Calculated properties

mBEEF run on MgSc₂O₄ (space group Cmce, orthorhombic) finished: calculated band gap = 4.07 eV
PBEsol0 run on ordered Cs₁.₅Na₀.₅S (space group P-4m2, tetragonal) finished: calculated band gap = 3.15 eV
GW (G0W0 from r2SCAN) run on C₄H₁₀F₄GeS₂ (space group P2₁/c, monoclinic), at 3 GPa finished: calculated band gap = 7.60 eV
HSE06+D3(BJ) run on C3H12BN (space group R3m) finished: calculated band gap = 8.00 eV
HSE06 run on CrMnAs₂ (space group Pmn2₁, orthorhombic), -0.5% biaxial strain in the (100) plane (remark: doubtful: it relaxed to a cell whose proportions differ from the given one's by over 8%) finished: calculated band gap = 0.00 eV
r2SCAN run on cubic germanium(II) telluride finished: calculated band gap = 0.18 eV [lab value: GeTe (amorphous): optical gap = 0.7 eV (amorphous)]
MS1 run on Mg₂ScNi₉ (space group R-3m, rhombohedral) finished: calculated band gap = 0.00 eV
GW (G0W0 from HSE06) run on ordered InTe₀.₅Se₀.₅ (space group P6₃mc, hexagonal) finished: calculated band gap = 1.26 eV
r2SCAN run on CuCNSe (space group P6₃mc, hexagonal) finished: calculated band gap = 2.17 eV
HSE06 run on Gd₃Ag₃Si₂Ge (space group P-62m, hexagonal) finished: calculated band gap = 0.00 eV
TM run on Cu₂Ge (space group P4/nmm, tetragonal) finished: calculated band gap = 0.00 eV
QSGW run on KBaP (space group F-43m, cubic), +1.2% biaxial strain in the (110) plane finished: calculated band gap = 2.25 eV